Calculated properties

DD-PBE0 + transition-state theory with r²SCAN prefactors gives interstitial H in amorphous In2O3 (in cells of 150 atoms) (mean over samples) (remark: a learned potential made the glass; the activation energy is too high, to judge by measurements on In-Ga-Zn oxides) a log10 of the defect diffusion coefficient in cm²/s at 100 °C, with the Fermi level at the CBM and trapping at charge -1 of -18.5, a log10 of the defect diffusion coefficient in cm²/s at 200 °C, with the Fermi level at the CBM and trapping at charge -1 of -14.9, a log10 of the defect diffusion coefficient in cm²/s at 300 °C, with the Fermi level at the CBM and trapping at charge -1 of -12.5 and a log10 of the defect diffusion coefficient in cm²/s at 400 °C, with the Fermi level at the CBM and trapping at charge -1 of -10.9.